Computed values

We ran r2SCAN+rVV10 on Bi$_{12}$SiO$_{20}$(110) covered by Au(110) and found that its closest atomic contact across the interface is 2.28 angstrom and its interfacial dipole is 1.24 eV.
We ran r2SCAN+rVV10 on ThCu$_{2}$P$_{2}$(10$\bar{1}$1) covered by FeAl$_{3}$Si$_{2}$(100) and found that its closest atomic contact across the interface is 2.41 angstrom and its interfacial dipole is 0.882 eV.
We ran r2SCAN+rVV10 on GaAs(110) covered by Cr$_{3}$Si(110) and found that its closest atomic contact across the interface is 2.30 angstrom and its interfacial dipole is -0.333 eV.
When Mg$_{2}$Sn(111) covered by Mo$_{3}$B$_{2}$(110) is calculated with r2SCAN+rVV10, the closest atomic contact across the interface is 2.77 angstrom and the interfacial dipole is 1.82 eV.
We ran r2SCAN+rVV10 on BP(100) covered by Cs$_{2}$PbCl$_{6}$(100) and found that its closest atomic contact across the interface is 2.11 angstrom.
When cubic La$_{2}$O$_{3}$(110) covered by PdTe(10$\bar{1}$0) is calculated with r2SCAN+rVV10, the closest atomic contact across the interface is 2.02 angstrom and the interfacial dipole is 2.37 eV.
We ran r2SCAN+rVV10 on InGaO$_{3}$(0001) covered by NbIr(101) and found that its closest atomic contact across the interface is 1.97 angstrom and its interfacial dipole is 0.0652 eV.
When Pr$_{2}$O$_{2}$S(01$\bar{1}$1) covered by CrB(111) is calculated with r2SCAN+rVV10, the closest atomic contact across the interface is 1.97 angstrom and the interfacial dipole is 1.75 eV.
We ran r2SCAN+rVV10 on Ge$_{2}$Sb$_{2}$Te$_{5}$(0001) covered by Nb$_{3}$Au(111) and found that its closest atomic contact across the interface is 2.80 angstrom and its interfacial dipole is -0.804 eV.
We ran r2SCAN+rVV10 on rhombohedral GeTe(11$\bar{2}$0) covered by TiTe$_{2}$(0001) and found that its closest atomic contact across the interface is 3.28 angstrom and its interfacial dipole is 0.292 eV.
When TlBr(100) covered by CrSb(10$\bar{1}$0) is calculated with r2SCAN+rVV10, the closest atomic contact across the interface is 3.06 angstrom and the interfacial dipole is 0.912 eV.
When Pm-3n Nb3Sn(111) on R-3m Sb2Te3(0001) is calculated with r2SCAN+rVV10, the closest atomic contact across the interface is 2.83 angstrom and the interfacial dipole is -1.12 eV.
When MgF$_{2}$(100) covered by Mo(110) is calculated with r2SCAN+rVV10, the closest atomic contact across the interface is 2.25 angstrom and the interfacial dipole is -0.104 eV.
We ran r2SCAN+rVV10 on Si(100) covered by CuCrO$_{2}$(1$\bar{1}$02) and found that its closest atomic contact across the interface is 1.68 angstrom and its interfacial dipole is -0.927 eV.
We ran r2SCAN+rVV10 on P63/mmc C(0001) on I41/amd TiO2(101), fit 2 and found that its closest atomic contact across the interface is 2.85 angstrom and its interfacial dipole is -0.939 eV.
We ran r2SCAN+rVV10 on Ru(0001) covered by Ti$_{3}$SiC$_{2}$(0001) and found that its closest atomic contact across the interface is 2.51 angstrom.